Calculated properties

Within r2SCAN, SrCu₂ZnO₄ [P4/mmm] is found to have an energy above competing phases of 111 meV/atom and a states at Fermi level of 0.04 per eV per atom.